When Cr5B2P (I4/mcm) is calculated with r2SCAN, the bulk modulus is 180 GPa.
When Cu2RhGe (Fmmm) is calculated with r2SCAN, the worst-axis ρ0λ is 16.7 ×10⁻¹⁶ Ω m².
When La2CoGa7 (P-4m2) is calculated with r2SCAN, the E_f is -0.54 eV atom⁻¹.
We ran r2SCAN shifted to the HSE06 gap on LiGdS2 (I41/amd) and found that its direct absorption onset at α = 1 μm⁻¹ is 3.52 eV, its computed absorption onset relative to the band gap is 0.57 eV, its direct absorption onset at α = 10 μm⁻¹ is 3.67 eV, its 589 nm absorption coefficient due to k-conserving transitions is 0.00 per μm and its ideal solar cell efficiency for a 0.5 μm thick absorber with direct absorption only is 1.4 %.
When SrPd2SbAs (P4/nmm) is calculated with r2SCAN, the E_f is -0.85 eV atom⁻¹.
When Cs3LiU2Te6 (C2/m) is calculated with r2SCAN+rVV10, the mean atoms-in-molecules (AIM) charge on Cs is 0.75 e, the mean atoms-in-molecules (AIM) charge on Li is 0.91 e, the mean atoms-in-molecules (AIM) charge on U is 1.78 e and the mean atoms-in-molecules (AIM) charge on Te is -1.12 e.
We ran r2SCAN+rVV10 on NbNiSe2 (P21/c) and found that its mean atoms-in-molecules (AIM) charge on Ni is 0.01 e, its mean atoms-in-molecules (AIM) charge on Nb is 1.35 e and its mean atoms-in-molecules (AIM) charge on Se is -0.68 e.
We ran r2SCAN on Y2Pd3GaGe4 (P-4m2) and found that its E_f is -0.73 eV atom⁻¹.